- molybdenum sulfide (MoS$_{2}$), molybdenum recoil atom, 2H, PKA with 6 S neighbours, 150 atoms, T = 0 K, r2SCAN+rVV10 lattice, direction [-0.32 1 -0.68 -0.47], 16° from the closest bond vector, passing 0.7 Å from the S atom 2.3 Å ahead, one run with E$_{PKA}$ = 22.6 eV: r2SCAN (remark: not checked against measurements) maximum potential energy along the trajectory relative to the perfect crystal 18.87 eV
- indium gallium zinc oxide (InGaZnO$_{4}$), oxygen recoil atom, layered, Ga/Zn ordered, cell edges b < a < c, bound to 1 Ga and 3 In, 182 atoms in the cell, 0 K, PKA direction some 3° off [001] (56° from the nearest bond direction), aimed 1.7 Å wide of the O atom 4.5 Å ahead, one 15.7 eV recoil trajectory: HSE06 on r²SCAN geometries (remark: not checked against measurements; may be off, as a trajectory didn't conserve energy well) maximum potential energy along the trajectory relative to the perfect crystal 12.20 eV
- hafnium oxide (HfO$_{2}$), hafnium recoil atom, baddeleyite-type P2_1/c (a < b < c, β = 99°), 7-fold coordinated by O, 192 atoms, T = 0 K, PKA direction [0.39 -0.19 -1], 57° from the direction toward a bonded neighbour, passing 1.2 Å from the O atom 3.5 Å ahead, one run at E$_{PKA}$ = 42.8 eV: r²SCAN molecular dynamics (remark: may be off, as a trajectory didn't conserve energy well) potential energy increase ΔU with respect to the ideal lattice after 92.59 fs 25.41 eV, potential energy increase ΔU with respect to the ideal lattice after 138.32 fs 29.43 eV, potential energy increase ΔU with respect to the ideal lattice after 208.14 fs 28.25 eV, potential energy increase ΔU with respect to the ideal lattice after 309.01 fs 25.97 eV, potential energy increase ΔU with respect to the ideal lattice after 462.7 fs 21.73 eV, potential energy increase ΔU with respect to the ideal lattice after 695.07 fs 13.99 eV
- gallium nitride (GaN) (P6$_{3}$mc, no. 186), gallium recoil atom, wz, primary knock-on atom with 4 N neighbours, 192 atoms, T = 0 K, launched along [0.78 0.11 -0.89 -1], 52° off a bond, passing 1.1 Å from the Ga atom 4.4 Å downrange, one run at E$_{PKA}$ = 29.7 eV: HSE06 on r²SCAN geometries (remark: not checked against measurements) maximum potential energy along the trajectory relative to the perfect crystal 23.61 eV
- SiO2, recoiling Si atom, α-quartz structure, bonded to 4 O, 180-atom cell at 0 K, kicked about 3° off [0001], 42° from pointing at a bonded neighbour, on a line that passes 0.9 Å from the O atom 4.3 Å ahead, one trajectory after a recoil of 46.9 eV: r²SCAN molecular dynamics potential energy increase ΔU with respect to the ideal lattice after 3.77 fs 8.82 eV, potential energy increase ΔU with respect to the ideal lattice after 5.08 fs 11.30 eV, potential energy increase ΔU with respect to the ideal lattice after 7.19 fs 12.09 eV, potential energy increase ΔU with respect to the ideal lattice after 11.07 fs 15.23 eV, potential energy increase ΔU with respect to the ideal lattice after 16.87 fs 19.14 eV, potential energy increase ΔU with respect to the ideal lattice after 24.18 fs 25.74 eV
- BN, recoiling B atom, hexagonal BN structure, bonded to 3 N, 192-atom cell at 0 K, at r2SCAN+rVV10's lattice, kicked along [-0.46 -0.54 1 -0.4], 46° from pointing at a bonded neighbour, on a line that passes 1.0 Å from the N atom 1.0 Å ahead, one trajectory after a recoil of 24.8 eV: r2SCAN (remark: not checked against measurements) maximum potential energy along the trajectory relative to the perfect crystal 20.85 eV
- GaP (F-43m), recoiling P atom, bonded to 4 Ga, 144-atom cell at 0 K, kicked about 3° off [110], 33° from pointing at a bonded neighbour, on a line that passes 0.2 Å from the P atom 3.9 Å ahead, one trajectory after a recoil of 15.7 eV: RPBE on r²SCAN geometries (remark: not checked against measurements) maximum potential energy along the trajectory relative to the perfect crystal 12.09 eV
- Sb$_{2}$Te$_{3}$, antimony recoil atom, tetradymite, 6 Te neighbours, 140 atoms, 0 K, r2SCAN+rVV10 lattice, kick direction [-1 0.39 0.61 0.14], 19° off the nearest bond, impact parameter 1.0 Å at the Te atom 2.8 Å downstream, one simulation after a 20.6 eV kick: r²SCAN molecular dynamics potential energy increase ΔU with respect to the ideal lattice after 77.94 fs 8.89 eV, potential energy increase ΔU with respect to the ideal lattice after 114.58 fs 9.84 eV, potential energy increase ΔU with respect to the ideal lattice after 170.48 fs 11.81 eV, potential energy increase ΔU with respect to the ideal lattice after 259.51 fs 14.73 eV, potential energy increase ΔU with respect to the ideal lattice after 387.01 fs 12.04 eV, potential energy increase ΔU with respect to the ideal lattice after 574.51 fs 9.90 eV
- aluminum arsenide (AlAs) (F$\bar{4}$3m, no. 216), aluminum recoil atom, PKA coordinated by 4 As, 144-atom supercell, 0 K, recoil direction [-1 0.15 0.55], 46° from the direction to a bonded neighbor, impact parameter 1.1 Å with the As atom 4.6 Å ahead, single trajectory, PKA energy 29.7 eV: PBEsol on r²SCAN geometries (remark: not checked against measurements) maximum potential energy along the trajectory relative to the perfect crystal 19.66 eV
- AlF3, recoiling F atom, α-AlF3 structure, bonded to 2 Al, 176-atom cell at 0 K, kicked along [-0.81 -0.19 1 0.1], 79° from pointing at a bonded neighbour, on a line that passes 0.8 Å from the F atom 3.3 Å ahead, one trajectory after a recoil of 35.7 eV: PBEsol on r²SCAN geometries (remark: not checked against measurements) maximum potential energy along the trajectory relative to the perfect crystal 23.32 eV
- SiC (P6$_{3}$mc, no. 186), silicon recoil atom, 4H polytype, struck atom on one of the polytype's inequivalent sites, 4-fold coordinated by C, 192 atoms in the cell, 0 K, knock-on direction roughly 3° from [11$\bar{2}$0], 37° away from a bond, line passing 0.2 Å from the Si atom 3.1 Å ahead, single 56.3 eV recoil trajectory: r2SCAN (remark: not checked against measurements) maximum potential energy along the trajectory relative to the perfect crystal 44.66 eV
- GaSb (F-43m), recoiling Ga atom, bonded to 4 Sb, 144-atom cell at 0 K, kicked about 3° off [111], 3° from pointing at a bonded neighbour, on a line that passes 0.1 Å from the Sb atom 2.6 Å ahead, one trajectory after a recoil of 14.3 eV: r²SCAN molecular dynamics (remark: the pseudopotentials are a few % off in the closest collision) potential energy increase ΔU with respect to the ideal lattice after 655.37 fs 7.74 eV, potential energy increase ΔU with respect to the ideal lattice after 977.87 fs 7.75 eV
- aluminum antimonide (AlSb) (F$\bar{4}$3m, no. 216), antimony recoil atom, individual trajectory, 144-atom cell, T = 0 K, struck atom bound to 4 Al atoms and given 10.9 eV of kinetic energy, directed about 3° from [$\bar{1}$$\bar{1}$$\bar{1}$] and 3° from the direction of a bonding partner, Al atom 2.7 Å forward along the recoil axis at a lateral offset of 0.1 Å: r²SCAN molecular dynamics potential energy increase ΔU with respect to the ideal lattice after 76.98 fs 6.78 eV, potential energy increase ΔU with respect to the ideal lattice after 113.46 fs 8.58 eV, potential energy increase ΔU with respect to the ideal lattice after 170.18 fs 9.02 eV, potential energy increase ΔU with respect to the ideal lattice after 257.84 fs 8.60 eV, potential energy increase ΔU with respect to the ideal lattice after 384.45 fs 6.46 eV, potential energy increase ΔU with respect to the ideal lattice after 574.37 fs 7.56 eV